First-principles data

Within DFT-r2SCAN, S1 Se3 Ti4 (C2) is found to have a B0 of 129 GPa.

Al1 As2 Ga1 Pd10 (I4/mmm) was studied in SevenNet-l3i5 (machine-learned potential), where its B0 equals 155 GPa.

Al3 Fe2 Pt1 (P4/mmm) was studied in PET-OMat-S (machine-learned potential), where its B0 equals 175 GPa.

Within DFT-PBEsol, Co1 Pb2 (C2/m) is found to have a B0 of 65 GPa.

Ir3 Zn2 (R3̄m) was studied in PET-OMat-S (machine-learned potential), where its B0 equals 224 GPa.

ditungsten nitride (P3̄1m) was studied in DFT-PBEsol, where its B0 equals 359 GPa.

As1 Cl1 Te1 (P3m1) was studied in PET-MAD-S 1.6+D3(BJ) (machine-learned potential), where its B0 equals 28 GPa.

Within PET-OMat-S+D3(BJ) (machine-learned potential), CsKLaBiTe4 (P2/m) is found to have a B0 of 27 GPa.

Within PET-OMat-S (machine-learned potential), Pd5 Si1 Ti1 (P4/mmm) is found to have a B0 of 171 GPa.

Ga1 In5 P3 Sb3 (P3m1) was studied in SevenNet-0 (machine-learned potential), where its B0 equals 40 GPa.

Within PET-OMat-S (machine-learned potential), LiNbO3-type ZnTiO3 (R3c) is found to have a B0 of 166 GPa.

Within DFT-r2SCAN, AgTaO3 (Pm-3m) is found to have a B0 of 228 GPa.

Co3 Ge1 Ti2 (P6₃/mmc) was studied in SevenNet-0 (machine-learned potential), where its B0 equals 193 GPa.

Within DFT-PBEsol, Ge1 Ru4 Si3 (R3) is found to have a B0 of 222 GPa.

Within DFT-r2SCAN, Au1 Ba2 I1 O2 (R3̄m) is found to have a B0 of 42 GPa.

Within PET-OMat-S+D3(BJ) (machine-learned potential), C₁₄H₄Se₁₂ (P2₁) is found to have a B0 of 14 GPa.

Within PET-OMAD-S (machine-learned potential), As2 Cu6 Sr1 (P4/mmm) is found to have a B0 of 74 GPa.

Within PET-OMat-S (machine-learned potential), Mn1 Nb5 (Cmmm) is found to have a B0 of 181 GPa.

Within DFT-r2SCAN, Mn1 Pt9 Ta2 (P4/mmm) is found to have a B0 of 255 GPa.

Within DFT-r2SCAN, Ti3SnN (Cmcm) is found to have a B0 of 147 GPa.

Ir3RhCo6 (P3m1) was studied in MACE-MPA-0 (machine-learned potential), where its B0 equals 263 GPa.

Within PET-OMat-S (machine-learned potential), Ag14 Co1 Ir1 (Cmmm) is found to have a B0 of 98 GPa.

Co1 Pt1 Si1 (P6₃/mmc) was studied in SevenNet-l3i5 (machine-learned potential), where its B0 equals 273 GPa.

In1 Mg1 Pd1 Zr1 (F4̄3m) was studied in DFT-PBEsol, where its B0 equals 106 GPa.